| Compound | System | Functional | Remark | Result |
|---|---|---|---|---|
| amorphous multicomponent oxide with In, Ga and Zn cations in a mole ratio of 3:1:1 | In atom (bonded to 5 O and 1 H; to 5 O without the defect; 1.95 Å from the defect) at interstitial H (charge -1; as H on metal; nearest metals Zn at 1.9 Å, In at 1.9 Å, In at 2.1 Å, In at 3.1 Å and In at 3.2 Å) | HSE06 on r2SCAN geometries | such values missed their lab check, which had only other elements; a learned potential made the glass; usually not the lowest form at this charge; includes a lasting rearrangement of the glass | ¹¹⁵In quadrupole coupling C_Q (eQV_zz/h) -245 MHz |
| amorphous multicomponent oxide with In, Ga and Zn cations in a mole ratio of 2:1:3 | In atom (bonded to 5 O; 2.92 Å from the defect) at interstitial H (charge -1; as a hydroxyl; nearest metals Zn at 2.5 Å, Ga at 2.7 Å, Zn at 2.7 Å, In at 2.9 Å and In at 2.9 Å) | LAK on r2SCAN geometries | such values missed their lab check, which had only other elements; a learned potential made the glass; it may ionize in a larger cell; metals trap two of the electrons, and in HSE06 such forms are almost never as stable as charge +1; includes a lasting rearrangement of the glass | ¹¹⁵In quadrupole coupling C_Q (eQV_zz/h) 308 MHz |
| amorphous In-Ga oxide (In:Ga = 3:1) | In atom (bonded to 6 O at 2.09 to 2.36 Å), defect-free, quenched sample 8 | r2SCAN | such values missed their lab check, which had only other elements; a learned potential made the glass | ¹¹⁵In quadrupole coupling C_Q (eQV_zz/h) -212 MHz; EFG asymmetry parameter η 0.66 |
| a-InGaO (In:Ga = 2:1) | In atom (with a share of the trapped electrons; neighbours O at 2.15, 2.21, 2.34 and 2.45 Å; nearest metal Ga at 3.07 Å; 3.48 Å from the defect) at an O vacancy holding one H (charge -1; as H on metal; the missing O was bonded to 2 In and 1 Ga; nearest metals Ga at 1.8 Å, In at 2.0 Å, In at 2.4 Å, In at 3.4 Å and In at 3.5 Å) | r2SCAN | such values missed their lab check, which had only other elements; a learned potential made the glass; it may ionize in a larger cell; metals trap two of the electrons, and in HSE06 such forms are almost never as stable as charge +1; includes a lasting rearrangement of the glass | ¹¹⁵In quadrupole coupling C_Q (eQV_zz/h) 251 MHz; EFG asymmetry parameter η 0.54 |
| a-InGaO (In:Ga = 1:5) | In atom (with a share of the trapped electrons; neighbours O at 2.10, 2.19, 2.23 and 2.28 Å; nearest metal Ga at 2.62 Å; 4.56 Å from the defect) at interstitial H (charge -1; as a hydroxyl; nearest metals Ga at 2.5 Å, Ga at 2.5 Å, Ga at 2.6 Å, Ga at 2.6 Å and Ga at 3.0 Å) | HSE06 on r2SCAN geometries | such values missed their lab check, which had only other elements; a learned potential made the glass; metals trap two of the electrons, and in HSE06 such forms are almost never as stable as charge +1 | ¹¹⁵In quadrupole coupling C_Q (eQV_zz/h) 357 MHz; EFG asymmetry parameter η 0.34 |
| In₂O₃ in the amorphous phase | In atom (bonded to 5 O at 2.04 to 2.20 Å), defect-free, quenched sample 7 | r2SCAN | such values missed their lab check, which had only other elements; a learned potential made the glass | ¹¹⁵In quadrupole coupling C_Q (eQV_zz/h) 109 MHz; EFG asymmetry parameter η 0.78 |
| amorphous multicomponent oxide with In, Ga and Zn cations in a mole ratio of 1:4:1 | In atom (bonded to 6 O at 2.11 to 2.26 Å), defect-free, quenched sample 5 | HSE06 on r2SCAN geometries | such values missed their lab check, which had only other elements; a learned potential made the glass | ¹¹⁵In quadrupole coupling C_Q (eQV_zz/h) -147 MHz |
| amorphous multicomponent oxide with In, Ga and Zn cations in a mole ratio of 3:2:1 | In atom (with a share of the trapped electrons; neighbours O at 2.19, 2.20, 2.25, 2.33 and 2.50 Å; nearest metal In at 2.95 Å; 2.49 Å from the defect) at an O vacancy holding one H (charge -1; as H on metal; the missing O was bonded to 1 In, 1 Ga and 1 Zn; nearest metals In at 1.9 Å, Ga at 2.0 Å, Zn at 2.4 Å, In at 2.5 Å and Ga at 3.0 Å) | r2SCAN | such values missed their lab check, which had only other elements; a learned potential made the glass; it may ionize in a larger cell; metals trap two of the electrons, and in HSE06 such forms are almost never as stable as charge +1; includes a lasting rearrangement of the glass | ¹¹⁵In quadrupole coupling C_Q (eQV_zz/h) 163 MHz; EFG asymmetry parameter η 0.79 |
| amorphous In-Ga-Zn oxide (In:Ga:Zn = 2:3:1) | In atom (bonded to 5 O; 2.91 Å from the defect) at interstitial H (charge -1; as a hydroxyl; nearest metals Ga at 2.3 Å, Zn at 2.5 Å, Zn at 2.8 Å, Ga at 2.9 Å and In at 2.9 Å) | r2SCAN | such values missed their lab check, which had only other elements; a learned potential made the glass; it may ionize in a larger cell; metals trap two of the electrons, and in HSE06 such forms are almost never as stable as charge +1 | ¹¹⁵In quadrupole coupling C_Q (eQV_zz/h) 129 MHz; EFG asymmetry parameter η 0.18 |
| a-InZnO (In:Zn = 2:1) | In atom (bonded to 5 O and 1 H; to 6 O without the defect; 1.98 Å from the defect) at interstitial H (charge -1; as H on metal; nearest metals Zn at 2.0 Å, In at 2.0 Å, Zn at 2.0 Å, Zn at 2.3 Å and Zn at 3.1 Å) | r2SCAN | such values missed their lab check, which had only other elements; a learned potential made the glass; it may ionize in a larger cell; usually not the lowest form at this charge | ¹¹⁵In quadrupole coupling C_Q (eQV_zz/h) -154 MHz; EFG asymmetry parameter η 0.81 |
| a-InGaO (In:Ga = 1:2) | In atom (with a share of the trapped electrons; neighbours O at 2.12, 2.14, 2.14, 2.15 and 2.40 Å; nearest metal Ga at 2.68 Å; 2.22 Å from the defect) at an O vacancy (charge 0; the missing O was bonded to 1 In and 2 Ga; nearest metals Ga at 1.2 Å, In at 2.2 Å, Ga at 2.6 Å, Ga at 2.8 Å and Ga at 3.5 Å) | r2SCAN | such values missed their lab check, which had only other elements; a learned potential made the glass | ¹¹⁵In quadrupole coupling C_Q (eQV_zz/h) 190 MHz; EFG asymmetry parameter η 0.49 |
| amorphous In-Zn oxide (In:Zn = 1:5) | In atom (bonded to 5 O; to 6 O without the defect; 3.78 Å from the defect) at interstitial H (charge -1; as a hydroxyl; nearest metals Zn at 2.3 Å, Zn at 2.3 Å, Zn at 2.6 Å, In at 2.6 Å and In at 2.6 Å) | LAK on r2SCAN geometries | such values missed their lab check, which had only other elements; a learned potential made the glass; metals trap two of the electrons, and in HSE06 such forms are almost never as stable as charge +1 | ¹¹⁵In quadrupole coupling C_Q (eQV_zz/h) 250 MHz |
| a-InZnO (In:Zn = 5:1) | In atom (with a share of the trapped electrons; neighbours O at 2.10, 2.25, 2.25, 2.44 and 2.44 Å; nearest metal In at 2.78 Å; 3.85 Å from the defect) at interstitial H (charge -1; as a hydroxyl; nearest metals In at 2.7 Å, In at 2.7 Å, In at 2.9 Å, In at 3.3 Å and In at 3.3 Å) | r2SCAN | such values missed their lab check, which had only other elements; a learned potential made the glass; metals trap two of the electrons, and in HSE06 such forms are almost never as stable as charge +1; includes a lasting rearrangement of the glass | ¹¹⁵In quadrupole coupling C_Q (eQV_zz/h) -269 MHz; EFG asymmetry parameter η 0.49 |
| amorphous In-Ga-Zn oxide (In:Ga:Zn = 5:1:3) | In atom (bonded to 5 O; 3.72 Å from the defect) at an O vacancy (charge 0; the missing O was bonded to 4 In; nearest metals In at 1.8 Å, In at 1.9 Å, In at 1.9 Å, In at 3.6 Å and In at 3.7 Å) | HSE06 on r2SCAN geometries | such values missed their lab check, which had only other elements; a learned potential made the glass | ¹¹⁵In quadrupole coupling C_Q (eQV_zz/h) -319 MHz |
| amorphous In-Ga-Zn oxide (In:Ga:Zn = 5:1:6) | In atom (with a share of the trapped electrons; neighbours O at 2.13, 2.27, 2.27, 2.28 and 2.37 Å; nearest metal Zn at 2.94 Å; 2.2 Å from the defect) at an O vacancy (charge 0; the missing O was bonded to 3 In; nearest metals In at 1.5 Å, In at 2.2 Å, In at 2.6 Å, In at 3.5 Å and Zn at 3.5 Å) | LAK on r2SCAN geometries | such values missed their lab check, which had only other elements; a learned potential made the glass; includes a lasting rearrangement of the glass; the sign means little, as η is near 1 | ¹¹⁵In quadrupole coupling C_Q (eQV_zz/h) -239 MHz; EFG asymmetry parameter η 0.95 |
| amorphous multicomponent oxide with In, Ga and Zn cations in a mole ratio of 1:3:2 | In atom (bonded to 6 O; 3.08 Å from the defect) at interstitial H (charge -1; as a hydroxyl; nearest metals Ga at 2.4 Å, Zn at 2.5 Å, In at 2.6 Å, Zn at 2.8 Å and Zn at 2.8 Å) | LAK on r2SCAN geometries | such values missed their lab check, which had only other elements; a learned potential made the glass; metals trap two of the electrons, and in HSE06 such forms are almost never as stable as charge +1 | ¹¹⁵In quadrupole coupling C_Q (eQV_zz/h) 202 MHz |